Calculated properties

Compound	Symmetry	Method	Remark	Result
Na2SrOsO6	P21/c	r²SCAN	-	electron effective mass mn* (density of states) 0.88 m_0; effective density of states at the conduction band edge at 300 K 2.1e+19 cm⁻³; ΔE to next CB 0.24 eV; hole effective mass 7.7 m_0; hole DOS effective mass 11 m_0; Nv at 300 K 8.7e+20 cm⁻³
CrO6RbTe	P312	r²SCAN	-	conduction-band effective mass 37.00 m_0
HP-rubidium triborate	-	r²SCAN	-	conduction-band effective mass 0.58 m_0
Si6V2W	C222	r²SCAN	-	normalized volume derivative of the magnetic moment, (V/M)(dM/dV) 21.3; inverse volume compressibility 199 GPa
PtSi2Y3Zn3	P-62m	r²SCAN	-	interband ε2 at 0.5 eV 23; interband ε2 at 0.75 eV 29; interband ε2 at 1 eV 28; interband ε2 at 1.25 eV 22; interband ε2 at 1.5 eV 16; interband ε2 at 2 eV 20
Bi2NiO6Y	R3	HSE06	-	highest Ni on-site moment magnitude within atom-centered spheres 1.76 μ_B; highest O on-site moment magnitude within atom-centered spheres 0.20 μ_B; highest Bi on-site moment magnitude within atom-centered spheres 0.11 μ_B
Tl3Er3PaS8	R-3m	r2SCAN+rVV10	-	hole effective mass along [001] 23 m_0
RuPd12Pt3	P4/mmm	r²SCAN	-	cell volume per atom 15 Å³ per atom
Ni6Ge2P	P-62m	r²SCAN	-	DOS at the Fermi level 0.21 per eV per atom
LaMgSc2	P4mm	r²SCAN	metallic, and in good metals electrons carry most of the heat	Pugh ratio (K/G) 1.77; longitudinal sound velocity 4.46 km/s; shear wave velocity 2.53 km/s; mean sound velocity vm 2.82 km/s; θ_Debye 277 K; minimal lattice thermal conductivity (k_min) 0.58 W/(m·K)
LaNiIrSnP	P4/nmm	r²SCAN	-	n(P 3p) per atom summed over filled states 3.7; occupied P 3p band centre relative to EF -3.98 eV
NaPb	I41/acd	r²SCAN	-	EFG Vzz (Pb) 17.8 ×10²¹ V/m²; EFG asymmetry parameter η at the Pb site 0.81
Ca2CoHfO6	P2_1/c	r2SCAN+U	-	hole effective mass at 3 degrees from the crystallographic a direction 5.6 m_0; hole eff. mass (b direction) 11 m_0; m* of holes at 3° from the normal to (001) 13 m_0
SSe2Sr3	P-3m1	r2SCAN+rVV10 shifted to the HSE06 gap	-	ordinary-ray index of refraction at a wavelength of 589 nm 2.23; index of refraction along c at a wavelength of 589 nm 2.24
BaIn2Sb4	Pnma	r2SCAN+rVV10	-	cell volume per atom 33 Å³ per atom
PdSiV6	Pm-3	r²SCAN	-	CIELAB lightness 85; CIELAB red-green coordinate a* 2; b* coordinate in CIELAB colour space 5; CIELAB chroma C* 5
AgO6RhSr2	P2_1/c	HSE06	-	theoretical bandgap Eg for a single spin orientation 3.28 eV
La2RhCu4Ga3	P-4m2	r²SCAN	-	R(450 nm) 49 %; R(550 nm) 60 %; R(633 nm) 63 %; R(650 nm) 63 %
Ni6PZn	R-3m	r²SCAN	-	optical dielectric constant (real part, 633 nm) -1.7; absorptive part ε2 of the complex permittivity for 633 nm light 18
Cl8Fe2KPd	C2/m	r2SCAN+U+rVV10	-	heat of formation -1.1 eV per atom
Au2In5Mg4	P2/m	r²SCAN	-	average partial charge on magnesium by Bader partitioning 1.56 e; average partial charge on gold by Bader partitioning -1.74 e; average partial charge on indium by Bader partitioning -0.55 e
Ag5AsO4Se	P4/nmm	r²SCAN	-	cell volume per atom 16 Å³ per atom
C17H14Cu2I2NP	P-1	r2SCAN+rVV10	-	compression modulus 10 GPa
perovskite NdO3Ti	-	r2SCAN+U	-	Nv at 300 K 5.9e+20 cm⁻³; energy offset ΔE to the next same-spin valence band 0.00 eV